Calculated properties

## monoclinic Tl2MgNp3O12 (thallium magnesium neptunium oxide) (C2/m, no. 12)
DFT (r2SCAN) results
E_hull: 65 meV atom⁻¹
cohesive energy (E_coh): 5.42 eV atom⁻¹
density: 7.02 g/cm^3
formation energy with SOC: -2.507 eV atom⁻¹